First-principles data

Within r2SCAN with half a core hole, an O atom (neighbours In at 2.09 Å (which has 5 O), In at 2.15 Å (5 O), In at 2.19 Å (5 O), In at 2.31 Å (6 O)) in amorphous In2O3 (defect-free, quenched sample 7, 1 eV broadening, energy scale calibrated to ZnO's measured peak) (remark: such values missed their lab check; a learned potential made the glass) is found to have an onset of the O K-edge absorption (where the cross-section reaches 0.25 Mb) of 531.20 eV, a centroid of the O K-edge absorption (over 528 to 548 eV) of 538.71 eV, a peak energy of the O K-edge absorption (1st of 2 peaks) of 533.0 eV and a peak energy of the O K-edge absorption (2nd of 2 peaks) of 540.2 eV.

Within r2SCAN with a full core hole, an O atom (neighbours Ga at 1.79 Å (which has 4 O), Ga at 1.84 Å (4 O), In at 2.23 Å (6 O)) in a-InGaZnO4 (cooling rate 3 K/ps) (defect-free, melt-quenched sample 5, broadened by 1 eV, energy scale aligned to the experimental peak of ZnO) (remark: such values missed their lab check; a learned potential made the glass) is found to have an onset of the O K-edge absorption (where the cross-section reaches 0.25 Mb) of 531.95 eV, a centroid of the O K-edge absorption (over 528 to 548 eV) of 538.82 eV, a peak energy of the O K-edge absorption (1st of 3 peaks) of 535.4 eV, a peak energy of the O K-edge absorption (2nd of 3 peaks) of 538.4 eV and a peak energy of the O K-edge absorption (3rd of 3 peaks) of 546.1 eV.